First-principles data

amorphous gallium zinc oxide with an atomic Ga:Zn ratio of 5:1, O atom (neighbours Ga at 1.85 Å (which has 4 O), Ga at 1.86 Å (5 O), Zn at 2.01 Å (5 O)), defect-free quenched model 1 in its rearranged, lower-energy state, convolved with a 1 eV broadening function, energy axis calibrated on the observed ZnO peak by r2SCAN with a full core hole (remark: such values missed their lab check; a learned potential made the glass) → onset of the O K-edge absorption (where the cross-section reaches 0.25 Mb) 532.64 eV, centroid of the O K-edge absorption (over 528 to 548 eV) 538.69 eV, peak energy of the O K-edge absorption (1st of 4 peaks) 534.5 eV, peak energy of the O K-edge absorption (2nd of 4 peaks) 536.6 eV, peak energy of the O K-edge absorption (3rd of 4 peaks) 538.9 eV, peak energy of the O K-edge absorption (4th of 4 peaks) 543.2 eV
amorphous indium zinc oxide with an atomic In:Zn ratio of 1:5, O atom (neighbours Zn at 1.95 Å (which has 4 O), Zn at 2.01 Å (4 O), Zn at 2.01 Å (4 O), In at 2.19 Å (5 O)), sample 2, generated by quenching, no defect introduced, smeared by 1 eV, energy axis anchored to the peak position measured for ZnO by LAK with a full core hole on r2SCAN geometries (remark: such values missed their lab check; a learned potential made the glass) → onset of the O K-edge absorption (where the cross-section reaches 0.25 Mb) 531.76 eV, centroid of the O K-edge absorption (over 528 to 548 eV) 538.63 eV, peak energy of the O K-edge absorption (1st of 4 peaks) 534.0 eV, peak energy of the O K-edge absorption (2nd of 4 peaks) 536.2 eV, peak energy of the O K-edge absorption (3rd of 4 peaks) 541.0 eV, peak energy of the O K-edge absorption (4th of 4 peaks) 545.7 eV
amorphous gallium zinc oxide with an atomic Ga:Zn ratio of 1:1, O atom (neighbours Ga at 1.91 Å (which has 4 O), Zn at 1.92 Å (4 O), Zn at 1.98 Å (4 O), Zn at 2.17 Å (4 O); 3.84 Å from the defect) at an O vacancy (charge 0; the missing O was bonded to 2 Ga and 1 Zn; nearest metals Ga at 1.5 Å, Ga at 1.7 Å, Ga at 3.5 Å, Ga at 3.6 Å and Zn at 3.6 Å), broadening of 1 eV, energy axis shifted so the ZnO peak matches experiment by r2SCAN with half a core hole (remark: such values missed their lab check; a learned potential made the glass; includes a lasting rearrangement of the glass) → onset of the O K-edge absorption (where the cross-section reaches 0.25 Mb) 532.66 eV, centroid of the O K-edge absorption (over 528 to 548 eV) 538.99 eV, peak energy of the O K-edge absorption (1st of 2 peaks) 538.0 eV, peak energy of the O K-edge absorption (2nd of 2 peaks) 542.3 eV
amorphous In-Ga oxide (In:Ga = 1:2), O atom (neighbours Ga at 1.89 Å (which has 5 O), In at 2.11 Å (5 O), In at 2.14 Å (5 O), In at 2.36 Å (6 O)), defect-free, quenched sample 4, 1 eV broadening, energy scale calibrated to ZnO's measured peak by r2SCAN with a full core hole (remark: such values missed their lab check; a learned potential made the glass) → onset of the O K-edge absorption (where the cross-section reaches 0.25 Mb) 531.84 eV, centroid of the O K-edge absorption (over 528 to 548 eV) 538.78 eV, peak energy of the O K-edge absorption (1st of 3 peaks) 533.3 eV, peak energy of the O K-edge absorption (2nd of 3 peaks) 540.7 eV, peak energy of the O K-edge absorption (3rd of 3 peaks) 545.0 eV
amorphous indium gallium oxide with an atomic In:Ga ratio of 3:1, O atom (neighbours In at 2.03 Å (which has 4 O), In at 2.11 Å (5 O), In at 2.13 Å (6 O); 3.08 Å from the defect) at an O vacancy (charge +2; the missing O was bonded to 2 In and 1 Ga; nearest metals Ga at 2.0 Å, In at 2.5 Å, In at 3.0 Å, In at 3.2 Å and Ga at 3.4 Å), broadening of 1 eV, energy axis shifted so the ZnO peak matches experiment by r2SCAN with a full core hole (remark: such values missed their lab check; a learned potential made the glass; includes a lasting rearrangement of the glass) → onset of the O K-edge absorption (where the cross-section reaches 0.25 Mb) 531.04 eV, centroid of the O K-edge absorption (over 528 to 548 eV) 538.39 eV, peak energy of the O K-edge absorption (1st of 4 peaks) 533.2 eV, peak energy of the O K-edge absorption (2nd of 4 peaks) 536.3 eV, peak energy of the O K-edge absorption (3rd of 4 peaks) 538.4 eV, peak energy of the O K-edge absorption (4th of 4 peaks) 544.6 eV
amorphous mixed oxide of indium, gallium and zinc in the atomic proportions 1:4:1, O atom (neighbours Zn at 1.88 Å (which has 4 O), Ga at 1.88 Å (4 O), Ga at 1.90 Å (5 O); 2.03 Å from the defect) at an O vacancy (charge +2; the missing O was bonded to 1 In, 2 Ga and 1 Zn; nearest metals Ga at 1.9 Å, Zn at 2.2 Å, In at 2.3 Å, Ga at 2.4 Å and Ga at 3.5 Å), broadening of 1 eV, energy axis shifted so the ZnO peak matches experiment by LAK with a full core hole on r2SCAN geometries (remark: such values missed their lab check; a learned potential made the glass; includes a lasting rearrangement of the glass) → onset of the O K-edge absorption (where the cross-section reaches 0.25 Mb) 532.24 eV, centroid of the O K-edge absorption (over 528 to 548 eV) 538.64 eV, peak energy of the O K-edge absorption (1st of 3 peaks) 534.3 eV, peak energy of the O K-edge absorption (2nd of 3 peaks) 537.5 eV, peak energy of the O K-edge absorption (3rd of 3 peaks) 541.0 eV
amorphous gallium zinc oxide with an atomic Ga:Zn ratio of 2:1, O atom (neighbours Ga at 1.84 Å (which has 5 O), Ga at 1.88 Å (4 O), Zn at 1.96 Å (4 O)), sample 7, generated by quenching, no defect introduced, smeared by 1 eV, energy axis anchored to the peak position measured for ZnO by r2SCAN with half a core hole (remark: such values missed their lab check; a learned potential made the glass) → onset of the O K-edge absorption (where the cross-section reaches 0.25 Mb) 532.77 eV, centroid of the O K-edge absorption (over 528 to 548 eV) 539.28 eV, peak energy of the O K-edge absorption (1st of 2 peaks) 538.2 eV, peak energy of the O K-edge absorption (2nd of 2 peaks) 546.0 eV
amorphous indium zinc oxide with an atomic In:Zn ratio of 1:3, O atom (neighbours Zn at 1.89 Å (which has 4 O), Zn at 1.95 Å (4 O), In at 2.09 Å (5 O), Zn at 2.10 Å (5 O)), sample 7, generated by quenching, no defect introduced, smeared by 1 eV, energy axis anchored to the peak position measured for ZnO by r2SCAN with a full core hole (remark: such values missed their lab check; a learned potential made the glass) → onset of the O K-edge absorption (where the cross-section reaches 0.25 Mb) 531.57 eV, centroid of the O K-edge absorption (over 528 to 548 eV) 538.93 eV, peak energy of the O K-edge absorption (1st of 3 peaks) 537.3 eV, peak energy of the O K-edge absorption (2nd of 3 peaks) 541.7 eV, peak energy of the O K-edge absorption (3rd of 3 peaks) 546.8 eV
a-InGaZnO4 obtained at a quenching rate of 3 K ps⁻¹, O atom (of a hydroxyl; neighbours Zn at 1.90 Å (which has 4 O), Zn at 1.95 Å (4 O), Zn at 2.03 Å (5 O); H at 1.032 Å; 1.03 Å from the defect) at interstitial H (charge +1; as a hydroxyl; nearest metals Zn at 2.3 Å, Zn at 2.4 Å, Zn at 2.5 Å, Ga at 2.6 Å and In at 2.9 Å), broadening of 1 eV, energy axis shifted so the ZnO peak matches experiment by r2SCAN with a full core hole (remark: such values missed their lab check; a learned potential made the glass; includes a lasting rearrangement of the glass) → onset of the O K-edge absorption (where the cross-section reaches 0.25 Mb) 533.58 eV, centroid of the O K-edge absorption (over 528 to 548 eV) 540.03 eV, peak energy of the O K-edge absorption (1st of 4 peaks) 538.0 eV, peak energy of the O K-edge absorption (2nd of 4 peaks) 540.2 eV, peak energy of the O K-edge absorption (3rd of 4 peaks) 541.5 eV, peak energy of the O K-edge absorption (4th of 4 peaks) 545.7 eV
amorphous mixed oxide of indium, gallium and zinc in the atomic proportions 3:1:2, O atom (neighbours Ga at 1.99 Å (which has 5 O), Ga at 2.02 Å (5 O), Zn at 2.12 Å (4 O), In at 2.25 Å (6 O)), sample 7, generated by quenching, no defect introduced, smeared by 1 eV, energy axis anchored to the peak position measured for ZnO by r2SCAN with a full core hole (remark: such values missed their lab check; a learned potential made the glass) → onset of the O K-edge absorption (where the cross-section reaches 0.25 Mb) 531.99 eV, centroid of the O K-edge absorption (over 528 to 548 eV) 538.68 eV, peak energy of the O K-edge absorption (1st of 3 peaks) 534.7 eV, peak energy of the O K-edge absorption (2nd of 3 peaks) 540.5 eV, peak energy of the O K-edge absorption (3rd of 3 peaks) 546.2 eV
amorphous mixed oxide of indium, gallium and zinc in the atomic proportions 4:1:1, O atom (neighbours Zn at 1.98 Å (which has 4 O), In at 2.05 Å (6 O), In at 2.13 Å (5 O)), sample 5, generated by quenching, no defect introduced, smeared by 1 eV, energy axis anchored to the peak position measured for ZnO by r2SCAN with a full core hole (remark: such values missed their lab check; a learned potential made the glass) → onset of the O K-edge absorption (where the cross-section reaches 0.25 Mb) 531.37 eV, centroid of the O K-edge absorption (over 528 to 548 eV) 538.37 eV, peak energy of the O K-edge absorption (1st of 3 peaks) 532.9 eV, peak energy of the O K-edge absorption (2nd of 3 peaks) 537.9 eV, peak energy of the O K-edge absorption (3rd of 3 peaks) 541.5 eV
amorphous In-Ga-Zn oxide (In:Ga:Zn = 3:1:1), O atom (neighbours Ga at 1.81 Å (which has 4 O), Zn at 1.99 Å (4 O), In at 2.17 Å (5 O); 2.47 Å from the defect) at an O vacancy (charge +2; the missing O was bonded to 2 In, 1 Ga and 1 Zn; nearest metals Zn at 2.3 Å, In at 2.5 Å, In at 2.7 Å, Ga at 2.9 Å and In at 3.1 Å), 1 eV broadening, energy scale calibrated to ZnO's measured peak by LAK with a full core hole on r2SCAN geometries (remark: such values missed their lab check; a learned potential made the glass) → onset of the O K-edge absorption (where the cross-section reaches 0.25 Mb) 531.62 eV, centroid of the O K-edge absorption (over 528 to 548 eV) 538.58 eV, peak energy of the O K-edge absorption (1st of 4 peaks) 533.1 eV, peak energy of the O K-edge absorption (2nd of 4 peaks) 537.0 eV, peak energy of the O K-edge absorption (3rd of 4 peaks) 538.8 eV, peak energy of the O K-edge absorption (4th of 4 peaks) 546.4 eV
amorphous indium gallium oxide with an atomic In:Ga ratio of 2:1, O atom (neighbours Ga at 1.85 Å (which has 4 O), In at 2.22 Å (6 O), In at 2.33 Å (6 O), In at 2.38 Å (6 O)), sample 7, generated by quenching, no defect introduced, smeared by 1 eV, energy axis anchored to the peak position measured for ZnO by r2SCAN with a full core hole (remark: such values missed their lab check; a learned potential made the glass) → onset of the O K-edge absorption (where the cross-section reaches 0.25 Mb) 531.95 eV, centroid of the O K-edge absorption (over 528 to 548 eV) 538.09 eV, peak energy of the O K-edge absorption (1st of 2 peaks) 534.1 eV, peak energy of the O K-edge absorption (2nd of 2 peaks) 537.1 eV
amorphous gallium zinc oxide with an atomic Ga:Zn ratio of 1:2, O atom (neighbours Ga at 1.87 Å (which has 4 O), Zn at 2.01 Å (4 O), Zn at 2.06 Å (4 O), Zn at 2.12 Å (5 O)), sample 4, generated by quenching, no defect introduced, smeared by 1 eV, energy axis anchored to the peak position measured for ZnO by r2SCAN with a full core hole (remark: such values missed their lab check; a learned potential made the glass) → onset of the O K-edge absorption (where the cross-section reaches 0.25 Mb) 532.19 eV, centroid of the O K-edge absorption (over 528 to 548 eV) 538.62 eV, peak energy of the O K-edge absorption (1st of 3 peaks) 534.2 eV, peak energy of the O K-edge absorption (2nd of 3 peaks) 539.6 eV, peak energy of the O K-edge absorption (3rd of 3 peaks) 542.0 eV
amorphous mixed oxide of indium, gallium and zinc in the atomic proportions 3:2:1, O atom (neighbours Ga at 1.84 Å (which has 4 O), Ga at 1.88 Å (4 O), Zn at 2.00 Å (5 O)), sample 8, generated by quenching, no defect introduced, smeared by 1 eV, energy axis anchored to the peak position measured for ZnO by r2SCAN with a full core hole (remark: such values missed their lab check; a learned potential made the glass) → onset of the O K-edge absorption (where the cross-section reaches 0.25 Mb) 532.65 eV, centroid of the O K-edge absorption (over 528 to 548 eV) 538.72 eV, peak energy of the O K-edge absorption (1st of 3 peaks) 534.6 eV, peak energy of the O K-edge absorption (2nd of 3 peaks) 537.7 eV, peak energy of the O K-edge absorption (3rd of 3 peaks) 542.7 eV
amorphous mixed oxide of indium, gallium and zinc in the atomic proportions 10:1:1, O atom (of a hydroxyl; neighbours Zn at 2.00 Å (which has 5 O), In at 2.24 Å (6 O), In at 2.32 Å (6 O); H at 0.990 Å; 0.99 Å from the defect) at interstitial H (charge +1; as a hydroxyl; nearest metals Zn at 2.5 Å, In at 2.8 Å, In at 2.9 Å, In at 3.0 Å and In at 3.0 Å), broadening of 1 eV, energy axis shifted so the ZnO peak matches experiment by LAK with a full core hole on r2SCAN geometries (remark: such values missed their lab check; a learned potential made the glass; the structure isn't a minimum in HSE06; includes a lasting rearrangement of the glass) → onset of the O K-edge absorption (where the cross-section reaches 0.25 Mb) 533.40 eV, centroid of the O K-edge absorption (over 528 to 548 eV) 539.37 eV, peak energy of the O K-edge absorption (1st of 2 peaks) 536.3 eV, peak energy of the O K-edge absorption (2nd of 2 peaks) 539.2 eV
amorphous gallium zinc oxide with an atomic Ga:Zn ratio of 1:5, O atom (neighbours Zn at 1.94 Å (which has 4 O), Zn at 1.96 Å (4 O), Zn at 1.97 Å (4 O), Zn at 1.99 Å (4 O)), sample 7, generated by quenching, no defect introduced, smeared by 1 eV, energy axis anchored to the peak position measured for ZnO by r2SCAN with a full core hole (remark: such values missed their lab check; a learned potential made the glass) → onset of the O K-edge absorption (where the cross-section reaches 0.25 Mb) 532.43 eV, centroid of the O K-edge absorption (over 528 to 548 eV) 538.63 eV, peak energy of the O K-edge absorption (1st of 2 peaks) 535.0 eV, peak energy of the O K-edge absorption (2nd of 2 peaks) 543.0 eV
amorphous In-Ga-Zn oxide (In:Ga:Zn = 2:1:3), O atom (neighbours Zn at 1.97 Å (which has 4 O), In at 2.14 Å (5 O), Zn at 2.20 Å (4 O), In at 2.29 Å (6 O)), defect-free, quenched sample 4, 1 eV broadening, energy scale calibrated to ZnO's measured peak by r2SCAN with half a core hole (remark: such values missed their lab check; a learned potential made the glass) → onset of the O K-edge absorption (where the cross-section reaches 0.25 Mb) 530.88 eV, centroid of the O K-edge absorption (over 528 to 548 eV) 538.13 eV, peak energy of the O K-edge absorption (1st of 2 peaks) 533.1 eV, peak energy of the O K-edge absorption (2nd of 2 peaks) 538.0 eV
amorphous In-Zn oxide (In:Zn = 1:2), O atom (neighbours Zn at 1.94 Å (which has 4 O), Zn at 1.97 Å (4 O), Zn at 2.07 Å (4 O), In at 2.14 Å (6 O)), defect-free, quenched sample 2, 1 eV broadening, energy scale calibrated to ZnO's measured peak by LAK with a full core hole on r2SCAN geometries (remark: such values missed their lab check; a learned potential made the glass) → onset of the O K-edge absorption (where the cross-section reaches 0.25 Mb) 532.27 eV, centroid of the O K-edge absorption (over 528 to 548 eV) 538.38 eV, peak energy of the O K-edge absorption (1st of 3 peaks) 534.0 eV, peak energy of the O K-edge absorption (2nd of 3 peaks) 537.5 eV, peak energy of the O K-edge absorption (3rd of 3 peaks) 546.3 eV
amorphous indium zinc oxide with an atomic In:Zn ratio of 5:1, O atom (neighbours Zn at 2.00 Å (which has 4 O), In at 2.11 Å (5 O), In at 2.19 Å (6 O), In at 2.41 Å (5 O); 3.24 Å from the defect) at an O vacancy (charge 0; the missing O was bonded to 3 In; nearest metals In at 1.7 Å, In at 1.8 Å, In at 2.1 Å, In at 3.5 Å and In at 3.8 Å), broadening of 1 eV, energy axis shifted so the ZnO peak matches experiment by r2SCAN with a full core hole (remark: such values missed their lab check; a learned potential made the glass; it may ionize in a larger cell) → onset of the O K-edge absorption (where the cross-section reaches 0.25 Mb) 531.32 eV, centroid of the O K-edge absorption (over 528 to 548 eV) 538.35 eV, peak energy of the O K-edge absorption (1st of 4 peaks) 533.3 eV, peak energy of the O K-edge absorption (2nd of 4 peaks) 537.1 eV, peak energy of the O K-edge absorption (3rd of 4 peaks) 538.9 eV, peak energy of the O K-edge absorption (4th of 4 peaks) 546.9 eV
amorphous indium gallium oxide with an atomic In:Ga ratio of 1:1, O atom (of a hydroxyl; neighbours Ga at 1.89 Å (which has 4 O), In at 2.16 Å (5 O), In at 2.61 Å (6 O); H at 1.040 Å; 1.04 Å from the defect) at interstitial H (charge +1; as a hydroxyl; nearest metals Ga at 2.4 Å, Ga at 2.7 Å, In at 2.8 Å, In at 2.8 Å and In at 2.8 Å), broadening of 1 eV, energy axis shifted so the ZnO peak matches experiment by LAK with a full core hole on r2SCAN geometries (remark: such values missed their lab check; a learned potential made the glass) → onset of the O K-edge absorption (where the cross-section reaches 0.25 Mb) 533.40 eV, centroid of the O K-edge absorption (over 528 to 548 eV) 539.75 eV, peak energy of the O K-edge absorption (1st of 2 peaks) 534.6 eV, peak energy of the O K-edge absorption (2nd of 2 peaks) 540.5 eV
amorphous indium gallium oxide with an atomic In:Ga ratio of 1:5, O atom (neighbours Ga at 1.82 Å (which has 4 O), Ga at 1.90 Å (4 O), In at 2.14 Å (5 O)), sample 8, generated by quenching, no defect introduced, smeared by 1 eV, energy axis anchored to the peak position measured for ZnO by r2SCAN with half a core hole (remark: such values missed their lab check; a learned potential made the glass) → onset of the O K-edge absorption (where the cross-section reaches 0.25 Mb) 532.40 eV, centroid of the O K-edge absorption (over 528 to 548 eV) 539.29 eV, peak energy of the O K-edge absorption (1st of 3 peaks) 534.5 eV, peak energy of the O K-edge absorption (2nd of 3 peaks) 538.4 eV, peak energy of the O K-edge absorption (3rd of 3 peaks) 546.9 eV
amorphous mixed oxide of indium, gallium and zinc in the atomic proportions 2:1:2, O atom (neighbours Ga at 1.83 Å (which has 4 O), Zn at 1.98 Å (4 O), In at 2.25 Å (5 O)), sample 7, generated by quenching, no defect introduced, smeared by 1 eV, energy axis anchored to the peak position measured for ZnO by LAK with a full core hole on r2SCAN geometries (remark: such values missed their lab check; a learned potential made the glass) → onset of the O K-edge absorption (where the cross-section reaches 0.25 Mb) 531.56 eV, centroid of the O K-edge absorption (over 528 to 548 eV) 537.98 eV, peak energy of the O K-edge absorption (1st of 3 peaks) 533.3 eV, peak energy of the O K-edge absorption (2nd of 3 peaks) 535.3 eV, peak energy of the O K-edge absorption (3rd of 3 peaks) 541.2 eV
amorphous mixed oxide of indium, gallium and zinc in the atomic proportions 1:2:1, O atom (neighbours Ga at 1.80 Å (which has 4 O), Ga at 1.89 Å (5 O), Ga at 1.97 Å (5 O)), sample 8, generated by quenching, no defect introduced, smeared by 1 eV, energy axis anchored to the peak position measured for ZnO by r2SCAN with half a core hole (remark: such values missed their lab check; a learned potential made the glass) → onset of the O K-edge absorption (where the cross-section reaches 0.25 Mb) 532.77 eV, centroid of the O K-edge absorption (over 528 to 548 eV) 539.62 eV, peak energy of the O K-edge absorption (1st of 3 peaks) 536.1 eV, peak energy of the O K-edge absorption (2nd of 3 peaks) 541.1 eV, peak energy of the O K-edge absorption (3rd of 3 peaks) 544.0 eV